DFT results

| Compound | Case | Method | Remark | Result |
|---|---|---|---|---|
| Si(111) with one H bonded to every outermost Si atom | etch step (*Si)2SiI2 + I(g) → (*Si)SiI3 + *Si• (I• breaking the Si-Si back bond; once the site has reacted with 1 HI), lateral cell area of 1.15 nm² | r²SCAN+rVV10 | its electronic state is in doubt; without the halogen atom's spin-orbit coupling | ΔZPE‡ (separated reactants → TS) -0.02 eV |
| amorphous SiO2 with one OH group to six Si (modelled as Si36O75H6) | reaction Si-OH + CH3OH → Si-OCH3 + H2O of one molecule with one Si-OH bond, at one 1.61 Å bond picked for a low transition state, with the attacked Si bonded to 4 O, and the leaving O to 1 H and 1 Si at an angle of 121° to the bond | r²SCAN+rVV10 | the glass is a bond-switching model; the highest of 2 saddles; includes a lasting rearrangement of the glass | ΔZPE‡ relative to the separated gas molecule and glass host -0.03 eV |